Calculated properties

1. the gas-phase oxidative addition Cu(acac) + NH3 → CuH(acac)(NH2), acac: acetylacetonate: ωB97X-D3(BJ) net charge on the Cu atom in reactant 1 by Hirshfeld partitioning 0.41 e, r(N-H) for the reacting bond of reactant 2 1.01 Å, Mayer bond order (MBO) of the reactive N–H bond in the second reactant 1.00, q(N) (Hirshfeld, second reactant) -0.33 e